Computed values

| Crystal | Symmetry | Method | ΔE_f [eV/atom] |
|---|---|---|---|
| TiSnTaSe6 | P3m1 | vdW-DF3-opt2 | -0.74 |